DFT results

When GeS [C2/m, #12] is calculated with r2SCAN+D4, the bulk modulus B is 27 GPa. Experiment gives GeS (alpha-SnS type, Pnma) a bulk modulus of 40.7 GPa. We ran r2SCAN+rVV10 on YInSe3 [R3m] and found that its bulk modulus B is 36 GPa. We ran PBEsol on Au4Al3 [Im-3m, #229] and found that its bulk modulus B is 131 GPa. When RhNbO4 [I41md] is calculated with DD-RSH-CAM with spin-orbit coupling, the calculated DD-RSH-CAM minimum direct gap minus fundamental gap is 0.00 eV. When β′-MoO3 is calculated with r2SCAN, the ρ is 4.46 g cm⁻³, the ΔE vs. competing phases is -33 meV per atom and the atomization energy per atom is 5.61 eV atom⁻¹. When MoO3 (Pnma) is measured, the density is 4.7 g/cm³ (298 K). When MoO3 (orthorhombic, Pnma) is measured, the cohesive energy is 2136 kJ/mol (atomization energy at 0 K). We ran Boltzmann equation in r2SCAN on spinel MgRh2O4 [Fd-3m] (temperature: 300) and found that its lattice thermal conductivity (κxx + κyy + κzz)/3 at room temperature (r2SCAN, BTE) is 55.97 W m⁻¹ K⁻¹, its 300 K lattice thermal conductivity (LTC) in the lowest-κ direction from r2SCAN Boltzmann transport calculations is 55.97 W m⁻¹ K⁻¹, its κL,max/κL,min at room temperature (r2SCAN, BTE) is 1.00, its mean phonon Γ/ω at room temperature (r2SCAN BTE) is 0.46 % and its proportion of κL due to wave-like phonon tunnelling at room temperature (Boltzmann equation, r2SCAN) is 0.70 %. When Cu2WO4 [P-1] is calculated with AMSET without the carriers' screening of phonons (r2SCAN's bands fitted to HSE06's, with spin-orbit coupling), the Seebeck coefficient calculated with AMSET at 600 K and a hole concentration of 10¹⁹ cm⁻³ is 563 uV/K and the hole POP scattering rate at 600 K (undoped crystal) is 664.2 per ps. We ran r2SCAN+rVV10 on Tl3PbZrTe4I [P41, #76] and found that its E_f is -0.6 eV atom⁻¹.